We ran DFT (r2SCAN) on MgSc2HfO6 (R-3) and found that its lowest q = 0 optical phonon frequency ν_opt (minus sign if imaginary) is 133.9 cm^-1.

We ran SevenNet-l3i5 (machine-learned potential) on BaNaN (I4mm) and found that its lowest q = 0 optical phonon frequency ν_opt (minus sign if imaginary) is -99.55 cm^-1.

We ran hybrid DFT (HSE06) on YHfPdCu (F-43m) and found that its lowest q = 0 optical phonon frequency ν_opt (minus sign if imaginary) is 37.23 cm^-1.

We ran DFT (r2SCAN) on AgLiHgSiS4 (I-4) (lattice fixed to that of AgLiHgSiSe4) and found that its lowest q = 0 optical phonon frequency ν_opt (minus sign if imaginary) is 33.24 cm^-1.

When CuAuZnGeSe4 (I-4) is calculated with DFT (r2SCAN), the lowest q = 0 optical phonon frequency ν_opt (minus sign if imaginary) is 14.47 cm^-1.

We ran DFT (PBEsol) on KSnO3 (P4mm) and found that its lowest q = 0 optical phonon frequency ν_opt (minus sign if imaginary) is 101.9 cm^-1.

When pyrophyllite dehydroxylate (Al2Si4O11) (uniaxial strain ε = -1.5% along [010]) is calculated with rVV10, the lowest q = 0 optical phonon frequency ν_opt (minus sign if imaginary) is 52.85 cm^-1.

We ran r2SCAN+D3(BJ) on SnS2 (tin disulfide) (R-3m) ((0001)-plane biaxial strain: -1.6%) and found that its lowest q = 0 optical phonon frequency ν_opt (minus sign if imaginary) is 22.33 cm^-1.